Computed values

* rhombohedral lithium bismuth sulfide Li₅BiS₄ (R3̄m): r2SCAN+rVV10 formation energy -1.23 eV per atom
* rhombohedral cesium copper selenide Cs₅CuSe₃ (R3m): GGA-PBE density 3.62 g/cm³, cohesive energy 2.61 eV/atom
* trigonal Bi₂B₂O₃Te₃ (P321): r2SCAN+rVV10 formation energy -1.38 eV per atom
* rhombohedral Ba₂AsI (R3̄m): r²SCAN magnetic moment 0.00 μB per atom
* rhombohedral sodium niobium nitride NaNbN₂ (R3̄m): GGA-PBE volume 12.1 Å³ per atom
* orthorhombic rubidium tantalum sulfide RbTaS₃ (Cmc2₁): r²SCAN density 4.11 g/cm³, cohesive energy 4.83 eV/atom
* tetragonal intermetallic Co₃Pt (I4/mmm): r²SCAN formation energy -0.08 eV per atom
* rhombohedral calcium lanthanum magnesium arsenide Ca₃La₃Mg₂As₆ (R3): r²SCAN density 4.58 g/cm³, energy above competing phases 128 meV/atom, cohesive energy 4.10 eV/atom, states at Fermi level 0.37 per eV per atom
* MgSn2(BO3)2 (R-3): r2SCAN+rVV10 magnetic moment 0.00 μB per atom
* trigonal cesium cobalt oxide Cs₂Co₂O₅ (P3̄c1): r²SCAN energy above competing phases 96 meV/atom
* rhombohedral sodium gold niobium oxide Na₃AuNb₂O₄ (R3̄m): r²SCAN volume 12.5 Å³ per atom
* monoclinic ordered Rb₀.₅Na₀.₅SbO₃ (C2/m): r2SCAN+rVV10 magnetic moment 0.00 μB per atom
* monoclinic sodium manganese chromium oxide NaMn₂CrO₆ (C2/c): PBE+U volume 12.8 Å³ per atom
* tetragonal iridium copper tin phosphide Ir₂CuSn₄P (I4̄2m): r²SCAN formation energy 0.34 eV per atom
* LaZn4 (I4/mmm): GGA-PBE shear modulus 27 GPa, Young's modulus 72 GPa
* orthorhombic lithium calcium nitride LiCaN(011) surface (Pnma), against: water: band alignment (HSE06, as a correction to r2SCAN) margin for making hydrogen at pH 7 by HSE06 3.50 eV, margin for making oxygen at pH 7 by HSE06 -2.32 eV, limiting margin for splitting neutral water by HSE06 -2.32 eV
* cubic lithium aluminum chromium oxide LiAlCr₄O₈ (F4̄3m), element: Li: r2SCAN+U mean binding energy of the Li 4.80 eV per atom, mean voltage for removing all the Li 4.80 V, swelling with the Li, against the emptied crystal 1.5 %, energy above rivals with all the Li removed 99 meV per atom, mean voltage of taking out all its Li 4.80 V
* Ca2BrClF2 (P4mm): r2SCAN+rVV10 magnetic moment 0.00 μB per atom
* Cs3SrTlSn3 (Cmc21): r²SCAN formation energy -0.42 eV per atom
* monoclinic CuSiB₆S₂ (C2/m): r2SCAN+rVV10 formation energy -0.18 eV per atom
* rhombohedral lithium barium cadmium sulfide Li₄Ba₅Cd₂S₉ (R3m): r2SCAN+rVV10 magnetic moment 0.00 μB per atom
* monoclinic potassium azide (P2/m): HSE06 calculated least direct gap 5.02 eV
* KNaSi8 (P3m1): r2SCAN+rVV10 density 1.99 g/cm³, energy above competing phases 95 meV/atom, cohesive energy 4.02 eV/atom
* hexagonal intermetallic Ta₂Cu₃Ga (P6₃/mmc): GGA-PBE magnetic moment 0.00 μB per atom